[PBEsol] BaAg2Al, (11-20) film, about 11 Å thick (on the ordered crystal's own axes): a-axis length = 6.316 angstrom, lattice constant b = 7.793 angstrom, mean nearest-neighbor separation = 2.830 angstrom, out-of-plane distance between the outermost atoms = 9.301 angstrom
[r2SCAN] orthorhombic MoSi3C4 in Pmm2, no. 25, Ga substitutional on Si (site 2 of 2), 8.33% Ga substitution: a-axis length = 3.080 angstrom, lattice constant b = 6.336 angstrom, c = 4.565 angstrom, average distance from the impurity site to the 4 nearest atoms = 2.006 angstrom, per-atom volume change ΔV/V0 = 1.220 %
[r2SCAN] thortveitite (Sc2Si2O7) in C2/m, Sr substituting for Sc, 1 in 6: a-axis length = 6.608 angstrom, lattice constant b = 8.707 angstrom, c = 4.674 angstrom, average distance from the impurity site to the 6 nearest atoms = 2.527 angstrom, per-atom volume change ΔV/V0 = 3.399 %
[r2SCAN] CuZn3Ga in Cmcm: a-axis length = 4.288 angstrom, lattice constant b = 11.61 angstrom, c = 5.737 angstrom, theoretical density = 7.662 g/cc, mean nearest-neighbor separation = 2.523 angstrom, minimum interatomic distance = 2.497 angstrom
[r2SCAN] InPO4 in I41/amd, Si substituting for In, 1 in 8: a-axis length = 6.616 angstrom, c = 5.990 angstrom, average distance from the impurity site to the 8 nearest atoms = 2.086 angstrom, per-atom volume change ΔV/V0 = -0.714 %
[r2SCAN] monoclinic Pd4Zr3Ge2Si2 in C2/m, no. 12: a-axis length = 7.912 angstrom, lattice constant b = 13.31 angstrom, c = 4.003 angstrom
[r2SCAN] monoclinic CrPO5 in Cc, no. 9: a-axis length = 7.196 angstrom, lattice constant b = 6.843 angstrom, c = 7.161 angstrom
[PBEsol] hexagonal Mn5Si3 in P6_3/mcm, no. 193, Co substitutional on Mn (15-fold site), sublattice concentration 1/20 (remark: doubtful): a-axis length = 6.671 angstrom, c = 4.560 angstrom, average distance from the impurity site to the 15 nearest atoms = 2.664 angstrom, per-atom volume change ΔV/V0 = 0.971 %
[r2SCAN] YbAu2Si2 in I4/mmm: a-axis length = 4.286 angstrom, c = 10.06 angstrom, theoretical density = 11.20 g/cc, mean nearest-neighbor separation = 2.579 angstrom, minimum interatomic distance = 2.284 angstrom; vs observed: a = 4.287, c = 10.05 Å (ThCr2Si2 type, X-ray powder diffraction)
[HSE06] monoclinic HfCs2Cl4Br2 in C2/m, no. 12: a-axis length = 13.07 angstrom, lattice constant b = 7.540 angstrom, c = 6.417 angstrom, theoretical density = 3.918 g/cc, mean nearest-neighbor separation = 2.779 angstrom, β angle of the conventional unit cell = 88.90 °
[r2SCAN] orthorhombic Ti5B6 in Cmmm, no. 65: a-axis length = 3.037 angstrom, lattice constant b = 22.21 angstrom, c = 3.264 angstrom
[r2SCAN] monoclinic Ag3AuMg in C2/c, no. 15, Li substitutional on Mg, sublattice concentration 1/6: a-axis length = 4.066 angstrom, lattice constant b = 21.07 angstrom, c = 4.021 angstrom, average distance from the impurity site to the 12 nearest atoms = 2.885 angstrom, per-atom volume change ΔV/V0 = -0.584 %
[r2SCAN] Sc19NbGe12 in P312: a-axis length = 7.934 angstrom, c = 11.68 angstrom
[r2SCAN] monoclinic GaIn2As3 in Pm, no. 6, S substitutional on As (site 3 of 6), sublattice concentration 1/12: a-axis length = 7.356 angstrom, lattice constant b = 4.218 angstrom, c = 10.31 angstrom, average distance from the impurity site to the 4 nearest atoms = 2.617 angstrom, per-atom volume change ΔV/V0 = 0.624 %
[r2SCAN] L12 PdCu3 in Pm-3m, V substituting for Cu, 1 in 24: a-axis length = 3.680 angstrom, average distance from the impurity site to the 12 nearest atoms = 2.614 angstrom, per-atom volume change ΔV/V0 = 0.646 %
[PBEsol] beta-BiCsS2 in P2_1/c, no. 14: a-axis length = 7.849 angstrom, lattice constant b = 9.364 angstrom, c = 7.330 angstrom
[r2SCAN] tetragonal Ir2Mg2Si in P4/mbm, no. 127: a-axis length = 6.103 angstrom, c = 4.357 angstrom
[r2SCAN] BiO2 in Pnna, F substituting for O (2-fold site), 1 in 32: a-axis length = 5.809 angstrom, lattice constant b = 12.12 angstrom, c = 5.139 angstrom, average distance from the impurity site to the 2 nearest atoms = 2.263 angstrom, per-atom volume change ΔV/V0 = 1.291 %
[HSE06] tetragonal ordered Hg0.6Zn0.4Te in I-4m2, no. 119: a-axis length = 4.516 angstrom, c = 32.06 angstrom, theoretical density = 6.962 g/cc, mean nearest-neighbor separation = 2.742 angstrom, minimum interatomic distance = 2.687 angstrom
[r2SCAN] triclinic Al9CuNiPt4 in P1, no. 1: a-axis length = 4.120 angstrom, lattice constant b = 4.120 angstrom, c = 17.13 angstrom
[r2SCAN] tetragonal Ga4Rh3IrLa2 in P-4m2, no. 115: a-axis length = 4.312 angstrom, c = 10.12 angstrom
[r2SCAN] tetragonal Ir2TiCaGe in I-4m2, no. 119: a-axis length = 4.051 angstrom, c = 11.26 angstrom
[PBEsol] epsilon-Al8Fe5, Pd substitutional on Al (12-fold site), sublattice concentration 1/16: a-axis length = 8.743 angstrom, average distance from the impurity site to the 12 nearest atoms = 2.593 angstrom, per-atom volume change ΔV/V0 = 0.609 %
[r2SCAN] A15 Nb3Pt in Pm-3n, Pb substituting for Nb, 8.33% Pb: a-axis length = 5.205 angstrom, average distance from the impurity site to the 14 nearest atoms = 3.060 angstrom, per-atom volume change ΔV/V0 = 1.954 %
[r2SCAN] hexagonal Nb3ZrN4 in P-6m2, no. 187: a-axis length = 3.013 angstrom, c = 11.15 angstrom
[r2SCAN] tetragonal AuTaHf2 in P4/mmm, no. 123: a-axis length = 3.343 angstrom, c = 7.005 angstrom
[r2SCAN] cubic Rb3OI in Pm-3m, no. 221, Te substitutional on I, sublattice concentration 1/7: a-axis length = 5.567 angstrom, average distance from the impurity site to the 12 nearest atoms = 3.825 angstrom, per-atom volume change ΔV/V0 = -0.472 %
[r2SCAN] rhombohedral AuCoIr2La6 in R3, no. 146, Ru substitutional on Ir (next to 1 Au and 6 La), sublattice concentration 1/6: a-axis length = 7.231 angstrom, c = 20.01 angstrom, average distance from the impurity site to the 7 nearest atoms = 2.927 angstrom, per-atom volume change ΔV/V0 = -0.549 %
[HSE06] rhombohedral CrRbC2O6 in R-3, no. 148, Ge substitutional on C, sublattice concentration 1/8: a-axis length = 4.868 angstrom, c = 19.40 angstrom, average distance from the impurity site to the 3 nearest atoms = 1.696 angstrom, per-atom volume change ΔV/V0 = 2.988 %
[r2SCAN] rhombohedral AlBAs2 in R3m, no. 160: a-axis length = 3.695 angstrom, c = 36.97 angstrom
[PBEsol] rhombohedral IrY6O12 in R-3, no. 148, Hf substitutional on Y, sublattice concentration 1/12: a-axis length = 9.676 angstrom, c = 9.194 angstrom, average distance from the impurity site to the 7 nearest atoms = 2.184 angstrom, per-atom volume change ΔV/V0 = -1.556 %
[HSE06] tetragonal ordered BeS0.5Se0.5 in P-4m2, no. 115: a-axis length = 3.536 angstrom, c = 4.998 angstrom